Ba in Fm-3m, (111) surface, 7.1 Å film / LDA / specific surface energy: 0.4 J m-2
rhombohedral ordered PbS0.8Se0.2 (11-20) surface in R-3m, rhombohedral, 4.2 Å film / PBE / ionization potential (IP): 4.7 eV
monoclinic TaNbW2Se6S2 in Pm, monoclinic / r²SCAN+D3(BJ) / average distance from Se to its 3 nearest neighbors: 2.563 angstrom / average distance from S to its 3 nearest neighbors: 2.432 angstrom
WMo2 in Fmmm / PBEsol / cell volume per atom: 15 Å3/atom
trigonal ordered Ge0.875Si0.125 in P3m1, trigonal, neutral interstitial fluorine (F_i), 32-atom cell / r2SCAN / calculated widest band gap in the vicinity of the Fermi level: 0.349 eV / calculated E_gap (HOMO-LUMO): 0.000 eV
triclinic Sn2SiGeO8 in P1, triclinic / PBEsol+D3(BJ) (remark: doubtful: it includes the strain energy of another functional's geometry) / ΔE_mix vs. Pc SnSiO4 and Pc SnGeO4: 3.357 meV/atom
cubic SrCl2, calcium-on-strontium substitution (Ca_Sr), 1 in 16 / PET-OMat-S (machine-learned potential) / substitution energy: 0.5 eV
Li4Mg in C2/m, (100) surface, 20.5 Å film / LDA / density of electronic states g(E) within roughly 0.2 eV on either side of the Fermi level: 0.508 states/eV per atom
Heusler VMn2Al (110) surface, 8.1 Å film / LDA (remark: doubtful) / work function Φ: 5.0 eV
FeS, gold-on-iron substitution (Au_Fe) in a sheet, 5.56% Au / PBE / work function Φ: 4.8 eV
BN, tin-on-boron substitution (Sn_B) in a sheet, 1 in 16 / r2SCAN / net spin magnetic moment per cell: 1 μ_B / highest spin moment of any atom: 0.292 μ_B
monoclinic NbWS2Se2 in Cm, monoclinic, two-dimensional structure, 1 layer / r²SCAN+D3(BJ)-ATM (remark: doubtful) / work function Φ: 5.9 eV
trigonal BeZn2S2Se (11-20) surface in P3m1, trigonal, 7.5 Å film / PW91 / ionization potential (IP): 6.0 eV
CrGeTe2 in Pnnm / LDA / heat of formation: 0.1 eV atom⁻¹
orthorhombic HfVO4 (100) surface in Cmmm, orthorhombic, 13.1 Å film / PBE / highest spin moment of any atom: 1.169 μ_B
cubic ordered Zn0.75Cd0.25S in P-43m, cubic / PBEsol / cell volume per atom: 20 Å3/atom